Simulation summary

DFT-HSE06 run on ordered Si₀.₅Ge₀.₁₂₅Sn₀.₃₇₅ [Cmm2, #35], +4.5% biaxial strain in the (001) plane (remark: doubtful) finished: calculated smallest direct gap = 0.248 eV
PET-OMat-S (machine-learned potential) run on Ir2 Mo2 Rh1 Ru3 [Amm2, #38] (remark: without LO-TO splitting) finished: top optical phonon = 234 cm-1